First-principles data

When Cd5HgTe6 (1 0 0) (space group C2) (13.8 Å thick film) is calculated with GGA-PBEsol, the surface energy σ is 0.29 J/m^2.